Calculated properties

Crystal & System & Theory & Remark & E$_{removal}$ (neutral F to infinite separation, unrelaxed) [eV] \\
\hline
amorphous HfO2 with 6.7 OH per nm², then modified (added HF: 0.8 per nm²) & recoil ejection of F from the surface, momentum imparted along the outward normal to F lying 0.48 Å below the uppermost atom and held to the surface by 1 F-Hf bond, 1.19 nm² surface cell at 0 K & RPBE on r²SCAN geometries & not checked against measurements; a learned potential made the glass & 6.96 \\